Computed values

According to PET-OMat-S (machine-learned potential), Hf4CN2 (space group Cccm) has a shear modulus (Hill average) of 129.4 GPa, a Young's modulus (Hill average) of 323.7 GPa, a highest zone-centre vibration of the computed cell of 634.7 cm⁻¹ and an energy relative to the I-4m2 order of 0.408 meV/atom.
At the PET-OMat-S (machine-learned potential) level, TaTiRu3Co3 intermetallic (space group P4mm) shows a shear modulus (Hill average) of 93.23 GPa, a Young's modulus (Hill average) of 245.3 GPa, an elastic constant C11 of 291.6 GPa, an elastic constant C12 of 169.6 GPa, an elastic constant C13 of 193.3 GPa and an elastic constant C33 of 304.0 GPa.